{"formula": "HfZrO4", "sg": "P4/mmm", "xc": "DFT-PBEsol", "a-axis length [Å]": 3.566, "c-axis length [Å]": 5.044, "density ρ [g/cm3]": 8.638, "mean nearest-neighbor separation [Å]": 2.180}
{"formula": "Cd", "sg": "P6/mmm", "xc": "DFT-PBE", "remark": "doubtful", "average v_F [10⁵ m/s]": 13.16}
{"formula": "monoclinic In3Al2BN6", "sg": "Cm", "xc": "AM05", "remark": "doubtful", "hole effective mass (harmonic mean over directions) [m0]": 0.499}
{"formula": "GaNbS4", "sg": "P2/m", "case": "-0.5% biaxial strain in the (100) plane", "xc": "PET-OMAD-S+D3(BJ) (machine-learned potential)", "E_strain [meV atom⁻¹]": 0.422, "average in-plane stress (tensile positive) [GPa]": -0.757}
{"formula": "molybdenum diselenide", "case": "2D sheet, -1% in-plane biaxial strain", "xc": "DFT-PBE", "valence band maximum below the vacuum level [eV]": 5.27}
{"formula": "trigonal CdHgBeTe3", "sg": "P3m1", "case": "uniaxially strained by -1.5% along [1-100]", "xc": "DFT-PBE", "electron band mass [m0]": 0.05}
{"formula": "PbSnO2", "case": "sheet", "xc": "PET-MAD-S 1.6 (machine-learned potential)", "min. optical phonon freq. at Γ (imag. as negative) [1/cm]": 96.88}
{"formula": "rhombohedral SiGe", "sg": "R-3m", "xc": "DFT (LDA)", "Θ_D (elastic) [K]": 467.6}
{"formula": "WSeTe", "case": "2D sheet", "xc": "optB88-vdW", "remark": "without LO-TO splitting", "top zone-centre optical mode [1/cm]": 269}
{"formula": "TiO2", "sg": "P3121", "case": "+0.5% uniaxial strain along [0001]", "experiment": "unstrained TiO2 (rutile, P42/mnm): density 4245 kg/m³ (calculated from lattice parameters)", "xc": "DFT-PBE", "a-axis length [Å]": 5.739, "c-axis length [Å]": 6.351, "density ρ [g/cm3]": 2.196, "mean nearest-neighbor separation [Å]": 1.821, "d_min(O–first shell) [Å]": 1.821, "maximum first-shell O–neighbour separation r_max [Å]": 1.821}
{"formula": "KHgCl3", "sg": "Pm-3m", "case": "at 2 GPa", "xc": "RPBE", "volume per atom [Å^3/atom]": 30.1}
{"formula": "tetragonal BaCuHfO4", "sg": "I4mm", "case": "external pressure of 8 GPa", "xc": "DFT-PBEsol", "remark": "doubtful", "c-axis length [Å]": 12.60}